Calculated properties

We ran LDA on cubic Ta2MoAu (Fm-3m, #225) and found that its density of electronic states g(E) within roughly 0.2 eV on either side of the Fermi level is 0.701 states/eV per atom, its Fermi velocity averaged over the Fermi surface is 4.255 10⁵ m/s, its elastic stiffness coefficient c11 is 234.3 GPa, its elastic stiffness coefficient c12 is 247.8 GPa and its elastic stiffness coefficient c44 is 99.48 GPa. When trigonal HfTi2Cu3 (P-3m1, #164) is calculated with MS-B86bl, the density of electronic states g(E) within roughly 0.2 eV on either side of the Fermi level is 0.642 states/eV per atom, the spin polarisation near the Fermi level is 8.82 % and the largest local spin magnetic moment μ_spin is 0.844 Bohr magnetons. When trigonal AuB (P-3m1, #164) (on the lattice of PtB) is calculated with LAK, the density of electronic states g(E) within roughly 0.2 eV on either side of the Fermi level is 0.428 states/eV per atom and the Fermi velocity averaged over the Fermi surface is 6.806 10⁵ m/s. We ran PBEsol on IrB4 (R-3m) and found that its density of electronic states g(E) within roughly 0.2 eV on either side of the Fermi level is 0.358 states/eV per atom, its Voigt–Reuss–Hill shear modulus is 102.1 GPa, its isotropic Young's modulus in the Voigt–Reuss–Hill (VRH) scheme is 272.1 GPa, its elastic stiffness coefficient c11 is 297.8 GPa, its elastic stiffness coefficient c12 is 188.0 GPa and its elastic stiffness coefficient c13 is 239.3 GPa. When tetragonal ordered TiWGe0.5Si0.5 (P4mm, #99) is calculated with rev-vdW-DF2, the density of electronic states g(E) within roughly 0.2 eV on either side of the Fermi level is 0.676 states/eV per atom. When orthorhombic Hf2TaTiN2 (Amm2, #38) is calculated with PBEsol, the density of electronic states g(E) within roughly 0.2 eV on either side of the Fermi level is 0.407 states/eV per atom, the direction-averaged Drude plasma frequency is 3.896 eV and the direction-averaged ρλ is 14.76 10⁻¹⁶ Ω m². We ran HSE06 on orthorhombic V2N (Pnnm, #58) and found that its density of electronic states g(E) within roughly 0.2 eV on either side of the Fermi level is 0.443 states/eV per atom, its Voigt–Reuss–Hill shear modulus is 157.1 GPa, its isotropic Young's modulus in the Voigt–Reuss–Hill (VRH) scheme is 400.8 GPa, its ν (Hill average) is 0.276, its longitudinal wave velocity of the polycrystalline aggregate is 8.920 km s⁻¹ and its polycrystalline transverse sound velocity is 4.963 km s⁻¹. We ran HSE06+D3(BJ) on trigonal SnMoS3Te (P3m1, #156) (remark: doubtful) and found that its density of electronic states g(E) within roughly 0.2 eV on either side of the Fermi level is 0.217 states/eV per atom. We ran rSCAN on orthorhombic GaAlNAs (P222_1, #17) (-2% biaxial strain in the (010) plane) (remark: doubtful: the average over energy may be far from the value at the Fermi level itself, and can even change the other way) and found that its density of electronic states g(E) within roughly 0.2 eV on either side of the Fermi level is 0.152 states/eV per atom. We ran PBEsol on tetragonal HfTaCu (I4mm, #107) and found that its density of electronic states g(E) within roughly 0.2 eV on either side of the Fermi level is 1.109 states/eV per atom, its Fermi velocity averaged over the Fermi surface is 3.205 10⁵ m/s, its direction-averaged Drude plasma frequency is 4.777 eV, its free-carrier plasma energy in the ab plane is 5.038 eV, its c-axis Drude plasma frequency is 4.207 eV and its direction-averaged ρλ is 8.140 10⁻¹⁶ Ω m². When trigonal Ti3C2 (P-3m1, #164) (on the lattice of Zr3C2) is calculated with r²SCAN (remark: doubtful: a control may not isolate what it is meant to, or may not be quite as described), the density of electronic states g(E) within roughly 0.2 eV on either side of the Fermi level is 0.626 states/eV per atom, the direction-averaged Drude plasma frequency is 2.785 eV, the free-carrier plasma energy in the ab plane is 3.110 eV, the c-axis Drude plasma frequency is 1.981 eV, the direction-averaged ρλ is 19.68 10⁻¹⁶ Ω m² and the ab-plane ρ × λ is 15.52 10⁻¹⁶ Ω m². When cubic PtIn2 (Fm-3m, #225) (+1.5% uniaxial strain along [110]) is calculated with SCAN+rVV10, the density of electronic states g(E) within roughly 0.2 eV on either side of the Fermi level is 0.358 states/eV per atom, the Fermi velocity averaged over the Fermi surface is 11.78 10⁵ m/s, the E_strained − E_unstrained is 1.572 meV atom⁻¹ and the uniaxial stress (tension positive) is 2.095 GPa. When tetragonal Sr2FeO2Cl2 (I4/mmm, #139) is calculated with optB86b-vdW, the density of electronic states g(E) within roughly 0.2 eV on either side of the Fermi level is 0.276 states/eV per atom, the spin polarisation near the Fermi level is -71.63 % and the largest local spin magnetic moment μ_spin is 3.090 Bohr magnetons. When orthorhombic Ti4ZnPd (Cmmm, #65) is calculated with HISS (remark: doubtful: the average over energy may be far from the value at the Fermi level itself, and can even change the other way), the density of electronic states g(E) within roughly 0.2 eV on either side of the Fermi level is 0.328 states/eV per atom. We ran PBEsol on tetragonal TiGa2Al (I-4m2, #119) (on the lattice of ZrGa2Al) and found that its density of electronic states g(E) within roughly 0.2 eV on either side of the Fermi level is 0.398 states/eV per atom, its Fermi velocity averaged over the Fermi surface is 5.236 10⁵ m/s, its direction-averaged Drude plasma frequency is 4.300 eV, its free-carrier plasma energy in the ab plane is 4.474 eV, its c-axis Drude plasma frequency is 3.929 eV and its direction-averaged ρλ is 15.38 10⁻¹⁶ Ω m². When orthorhombic Ti3PtB4 (Pmmm, #47) (on the lattice of V3PtB4) is calculated with r²SCAN, the density of electronic states g(E) within roughly 0.2 eV on either side of the Fermi level is 0.345 states/eV per atom.